Simulation summary

| compound | case | method | remark | vibrational frequency below which modes carry 50% of the phonon heat flux [THz] | MFP at the 50% point of the phonon thermal conductivity accumulation function [nm] |
|---|---|---|---|---|---|
| 4H-silicon carbide | Ni$_\text{C}$ defect, 4H structure, k site of the C sublattice, charge state 0, n$_{def}$ = 1e20 cm⁻³, T = 300 K, BTE-RTA | PBEsol (partly with r2SCAN force constants) + T-matrix and Boltzmann transport | the same calculation in r2SCAN missed its lab check; from a small supercell, whose images affect the defect strongly | 2.3 | 920 |